Al solute atom at the [1-10]-axis Σ11 symmetric tilt CSL boundary on the (113) plane of fcc Rh, 1 solute atom per 0.84 nm² by r2SCAN meta-GGA (remark: this method missed its lab check) -> ΔE_seg for the most stable segregation site, bulk Rh substitutional reference (negative = attractive) -0.10 eV